Computed values

According to DFT-PBE, monoclinic Hf5Nb3N8 (P2/m, No. 10) has a lattice parameter a of 6.427 Å, a unit-cell edge length b of 4.484 Å and a cell length c of 7.077 Å.

At the DFT-PBE level, Y substituting for In in Al3InN4 (Pm-3m) (1 in 4) shows a lattice parameter a of 4.308 Å, a mean distance between the dopant and its 6 nearest neighbours of 2.189 Å and a ΔV_atom/V_atom of 1.641 %.

According to DFT-PBEsol, zinc-blende AlP has a lattice parameter a of 5.471 Å, a density ρ of 2.351 g cm⁻³, an average nearest-neighbour interatomic distance of 2.369 Å and a mean separation ⟨d⟩ between phosphorus and its 4 closest neighbors of 2.369 Å. When AlP (F-43m) is measured, a = 5.46 Å (300 K) and the density is 2.4 g/cm³ (cubic, 300 K).

At the DFT-PBE level, orthorhombic Ta2O5 (Cmmm, No. 65) shows a lattice parameter a of 3.876 Å, a unit-cell edge length b of 13.14 Å and a cell length c of 3.894 Å.

At the DFT-PBE level, SnGeSi2O8 (C2) shows a lattice parameter a of 7.288 Å, a unit-cell edge length b of 7.268 Å, a cell length c of 7.358 Å, a density ρ of 3.199 g cm⁻³, an average nearest-neighbour interatomic distance of 1.674 Å and a mean separation ⟨d⟩ between germanium and its 4 closest neighbors of 1.755 Å.

At the DFT-PBE level, Li substituting for Fe in bcc Fe (Im-3m) (12.5% Li) shows a lattice parameter a of 2.834 Å, a mean distance between the dopant and its 8 nearest neighbours of 2.454 Å and a ΔV_atom/V_atom of 0.130 %.

According to DFT-PBEsol, monoclinic ordered Na0.5Li0.5AlO2 (C2/m, No. 12) has a lattice parameter a of 10.22 Å, a unit-cell edge length b of 2.842 Å and a cell length c of 4.934 Å.

At the DFT-PBE level, monoclinic Al2NP (Cm, No. 8) (ε_biaxial = -2.25%, strain plane (10-10) in the ordered-cell basis) shows a lattice parameter a of 6.143 Å, a unit-cell edge length b of 3.411 Å and a cell length c of 5.664 Å.

According to PBE+D3(BJ), Ge substituting for Ga (site 5 of 6) in InGa3TeSe3 (P1) (1 in 12) has a lattice parameter a of 3.958 Å, a unit-cell edge length b of 6.776 Å, a cell length c of 16.64 Å, a mean distance between the dopant and its 4 nearest neighbours of 2.561 Å and a ΔV_atom/V_atom of 0.568 %.

At the DFT-r2SCAN level, Pb substituting for B (site 3 of 3) in GaB5As6 (Pmm2) (1 in 10) shows a lattice parameter a of 3.551 Å, a unit-cell edge length b of 10.81 Å, a cell length c of 5.072 Å, a mean distance between the dopant and its 4 nearest neighbours of 2.614 Å and a ΔV_atom/V_atom of 8.011 %.

At the DFT-PBE level, orthorhombic ordered Zr0.5Ti0.5Si (Pmn21, No. 31) shows a lattice parameter a of 3.727 Å, a unit-cell edge length b of 6.772 Å and a cell length c of 5.184 Å.

At the DFT-PBE level, corundum-type In2O3 shows a lattice parameter a of 5.581 Å and a cell length c of 14.77 Å. As measured, it has a = 5.487, c = 14.51 Å (α, corundum).

At the DFT-PBE level, NiAs-type PtSb shows a lattice parameter a of 4.226 Å and a cell length c of 5.540 Å. Experimentally, it has a = 4.13, c = 5.483 Å (NiAs type).

According to DFT-PBE, Nb substituting for Zr in α-ZrSi (Pnma) (under -0.75% of biaxial strain in the (010) plane, 12.5% Nb) has a lattice parameter a of 6.965 Å, a unit-cell edge length b of 3.790 Å, a cell length c of 5.282 Å, a mean distance between the dopant and its 7 nearest neighbours of 2.748 Å and a ΔV_atom/V_atom of -0.830 %.

According to DFT-PBEsol, O substituting for N in TiMoN2 (P-6m2) (1 in 18) has a lattice parameter a of 2.873 Å, a cell length c of 5.348 Å, a mean distance between the dopant and its 6 nearest neighbours of 2.179 Å and a ΔV_atom/V_atom of 0.335 %.

At the DFT-PBE level, a zinc substitutional on cobalt in hexagonal AgCoO2 (P63/mmc, No. 194) (8.33% Zn-doped) shows a lattice parameter a of 2.908 Å, a cell length c of 24.80 Å, a mean distance between the dopant and its 6 nearest neighbours of 2.084 Å and a ΔV_atom/V_atom of 1.054 %.